DFT results

CdPbSSe in P63mc was studied in GLLB-SC, where its m_e* equals 0.35 m_e.
Si3GeCSn in P1 was studied in HSE03, where its theoretical energy gap equals 0.71 eV.
Within r2SCAN+D3(BJ), cubic perovskite CaSnO3 in Pm-3m is found to have an incompressibility of 178 GPa. When CaSnO3 (Pnma) is measured, the bulk modulus is 163 GPa.
Within DFT-PBEsol, the (100) surface of LiZnPS4 in I-4 (14.3 Å film) is found to have an electron affinity (EA) of 3.75 eV.
Within DFT-PBEsol, ZrLa2BaO6 in P21/c is found to have an enthalpy of formation of -3.25 eV per atom.
Within DFT (LDA), a 2D form of ordered WS0.5Se1.5 in P2/m (layer count 2) is found to have an ionisation energy of 5.50 eV.
Within PBE+D3(BJ), a 2D form of Janus SnSSe in P3m1 (layer count 4) is found to have a mean NN distance of 2.642 angstrom, a thickness between the outermost atoms of 20.87 angstrom and a mean interlayer d-spacing of 5.930 angstrom.
Within DFT-PBE, Ti2C in Fd-3m is found to have a D(E) averaged from about 0.4 eV below to about 0.4 eV above E_F of 0.547 states/eV per atom.
GeC3Si12 in I-4m2 was studied in DFT-PBEsol, where its D(E) averaged from about 0.4 eV below to about 0.4 eV above E_F equals 0.138 states/eV per atom and its E_mix (ref. GeSi3 and CSi3, both P-4m2) equals 70.40 meV/atom.
Bi substituting for Ti in Hf3TiN2 in Cc (1 in 6) was studied in DFT-r2SCAN, where its D(E) averaged from about 0.4 eV below to about 0.4 eV above E_F equals 0.470 states/eV per atom.
Within r2SCAN+rVV10, a 2D form of gallium monosulfide (GaS) in R-3m (1L nanosheet) is found to have an electron affinity (EA) of 3.63 eV.
Within GW (G₀W₀@PBE), ordered Si0.375Ge0.625 in P-43m is found to have a theoretical energy gap of 0.96 eV.
Within DFT-r2SCAN, Zr3HfBa4S12 in P-1 is found to have an E_mix (ref. BaZrS3 and BaHfS3, both Pnma) of -0.019 meV/atom.
A 2D form of Ga2Ni2S4Br3Cl was studied in DFT (LDA), where its theoretical energy gap equals 0.00 eV.
Within DFT-r2SCAN, Al substituting for Hg (next to 1 Se and 3 Te) in Hg2SeTe in R3m (1 in 14) is found to have an a of 4.506 angstrom, a length of lattice vector c of 22.06 angstrom, a mean dopant–neighbour distance over the 4 closest atoms of 2.584 angstrom and a relative variation of the volume per atom of -0.776 %.
Within DFT-r2SCAN, CdHgTe2 in R3m is found to have a theoretical energy gap of 0.21 eV.
HfZrO4 in I-4m2 was studied in DFT-PBEsol, where its theoretical minimum direct band gap equals 4.253 eV.
The (101) surface of ε-TiH2 in I4/mmm (7.6 Å film) was studied in DFT-PBEsol, where its film thickness t from the outermost nuclear positions equals 6.634 angstrom and its minimum atomic pair distance r_min equals 1.854 angstrom.
Within PET-OMat-S (machine-learned potential), Cd_Au (next to 4 Ag and 8 Cu) in Cu3Ag3Au2 in P4mm (1-in-8 replacement) is found to have a substitution energy of 0.27 eV.
Within DFT-PBE, the (0 0 1) facet of VHfN2 in Pmmn (5.1 Å thick layer) is found to have a D(E) averaged from about 0.2 eV below to about 0.2 eV above E_F of 0.762 states/eV per atom.
Fe_Co in HfCo2Si2 in I4/mmm (Fe doping level: 10%) was studied in DFT-PBEsol, where its D(E) averaged from about 0.4 eV below to about 0.4 eV above E_F equals 0.549 states/eV per atom.
The (1 0 0) facet of Mg3H2Cl4 in I4/mmm (14.6 Å thick layer) was studied in DFT-PBEsol, where its surface energy equals 0.17 J/m2.
BPS3O in P1 was studied in DFT-PBEsol, where its average high-frequency dielectric constant equals 5.581 and its long-wavelength refractive index n_∞ averaged over polarisation directions equals 2.362.
Within Stillinger-Weber (force field), Cd6SeS2Te3 in P31m is found to have a shear sound speed (polycrystalline) of 2.137 km/s and a Debye temperature from elastic constants of 228.9 K.
ordered MnGa0.5Al0.5 in Pmmm was studied in PET-OMat-S (machine-learned potential), where its enthalpy of formation equals -0.23 eV per atom.
Te_As (site 2 of 3) in GaIn3SbAs3 in Pmm2 (8.33% Te doping, +1% biaxial strain in the (001) plane ({001} in the parent tetragonal cell)) was studied in optB88-vdW, where its theoretical HOMO-LUMO gap equals 0.000 eV.
Within DFT (LDA), TiSnSe4 in P-3m1 is found to have a D(E) averaged from about 0.4 eV below to about 0.4 eV above E_F of 0.307 states/eV per atom, a Hill shear modulus of 22.36 GPa, an E_Hill of 56.75 GPa, an elastic tensor component C11 of 123.8 GPa, an elastic tensor component C12 of 32.21 GPa and an elastic tensor component C13 of 18.71 GPa.
TiTlCsF6 in P3m1 was studied in DFT-PBEsol, where its Debye temperature from elastic constants equals 153.3 K.
Zr_Hf in NbHfC2 in P4/mmm (1-in-8 replacement) was studied in TPSS (remark: doubtful: it includes the strain energy of another functional's geometry), where its substitution energy equals 0.22 eV.
LiNa3C2O6 in Cm was studied in r2SCAN+D3(BJ), where its m_e* equals 0.66 m_e.
Within DFT (LDA), ReO3 in R-3m is found to have a D(E) averaged from about 0.4 eV below to about 0.4 eV above E_F of 0.215 states/eV per atom.
caesium tin bromide (CsSnBr3) in R-3m was studied in DFT-PBEsol, where its theoretical energy gap equals 0.18 eV.